Simulation summary

crystal & system & theory & bonded O–B distance [Å] & bonded O–C distance [Å] & acceptor···H separation in the H bond accepted from O–H [Å] & vertical position with respect to the top non-H surface atom prior to adsorption [Å] \\
\hline
(101) face of alpha-cristobalite SiO$_2$ carrying 4.9 hydroxyls per square nanometre as single silanols & O atom (in a molecule with no bond to the surface; bonded to B and C; accepting an H bond from O; one of 3 alike) of intact adsorbed B(OMe)3, areal coverage of 0.61 per square nanometer & r2SCAN+rVV10 & 1.37 & 1.44 & 1.85 & 1.6 \\